(O$_{2}$)_i in amorphous In–Ga–Zn–O (In:Ga:Zn = 4:1:1), E$_{F}$ at the conduction band minimum, O$_{2}$ gas reservoir, average for sites adjoining voids by DD-PBE0 (remark: a learned potential made the glass; not checked against measurements, and a related check on crystals missed; without dispersion) -> formation energy (charge 0) 1.09 eV, formation energy (charge -1) 0.19 eV, formation energy (charge -2) -0.48 eV
ReF$_{3}$⁺ formation from gaseous ReF$_{4}$⁺ by neutral loss of F by ωB97M-V//ωB97X-D3(BJ) (remark: not checked against measurements) -> dissociation energy at 0 K 3.77 eV
OH⁻-induced splitting of the Ge–N bond in the oxidized germanium nitride surface model Ge(OH)$_{3}$-NH$_{2}$ under aqueous conditions, microsolvated by 3 extra waters, 1 mol/L etchant, associative route by r2SCAN-D4/SMD//B3LYP-D4 (remark: this method missed its lab check) -> Gibbs energy of the third intermediate relative to the separated reactants (adduct, 25 °C) -25.8 kJ/mol, Gibbs energy of the fourth transition state relative to the separated reactants (Ge-N breaks, 25 °C) -19.0 kJ/mol, Gibbs energy of the product complex relative to the separated reactants (25 °C) -37.5 kJ/mol
reaction TaCp(CO)4* → Ta(CO)4* + (Cp)* on Al-terminated Al3Ta(110) by RPBE//rev-vdW-DF2 (remark: this method puts whole depositions too far uphill) -> reaction energy (each species adsorbed separately) -1.45 eV
4H-SiC in P63mc, O on C's site next to P on Si's site, 4H polytype, charge +2, spin 1/2, on the hexagonal site of C and the quasi-cubic site of Si, about Cs symmetry, nucleus: C with 4 Si at 1.88 to 1.89 Å, 4.58 Å from the atom with the most spin by DD-PBE0 on HSE06 geometries -> isotropic ¹³C hyperfine coupling a 11.9 MHz, axial ¹³C hyperfine coupling b (A∥ = a + 2b) 2.13 MHz, net spin on the atom (in its Voronoi cell) 0.020 electrons
non-crystalline SiO$_{2}$ bearing 4.1 fluorine atoms per nm², etch step (*O)SiF3 + HCl(g) → *OH + SiClF3(g) (HCl breaking the last Si-O back bond; once the site has reacted with 1 HF), four-coordinate Si site, Si-F = 1.56/1.57/1.57 Å and Si-O = 1.61 Å in the initial state, 1.61 Å bond dissociates, 1.45 nm² periodic cell by r2SCAN+rVV10 (remark: one patch of a glass that a learned potential made; one site of one small amorphous model; the surface is metastable, as it has a lower form) -> length of the new O-H bond in the product 0.97 Å
organosilicate glass (SiCOH) with one methyl group to three Si (modelled as Si30C10O55H30), reaction Si-CH3 + H2O → Si-OH + CH4 of one molecule with one Si-CH3 bond, at one 1.83 Å bond picked for a low transition state, with the attacked Si bonded to 3 O and 1 C, and the leaving C to 3 H and 1 Si at angles of 109°, 111° and 113° to the bond by PBE0-D3(BJ) on r2SCAN+rVV10 geometries (remark: not checked against measurements; the glass is a bond-switching model) -> energy of the molecule beside the bond before it reacts (relative to the free gas and the empty glass) -0.30 eV
α-Al$_{2}$O$_{3}$, defect pair of an interstitial H atom and O-site C ($\mathrm{H_{i}}$–$\mathrm{C_{O}}$), charge 0, spin 1/2, about C1 symmetry, nucleus: Al with 5 O at 1.84 to 2.03 Å, 1 C at 1.97 Å and 1 H at 2.11 Å, 1.97 Å from the atom with the most spin by HSE06 (remark: the isotropic part lacks core polarization) -> principal ²⁷Al hyperfine value (smallest in size) 36.7 MHz, principal ²⁷Al hyperfine value (middle in size) 37.4 MHz, principal ²⁷Al hyperfine value (largest in size) 59.0 MHz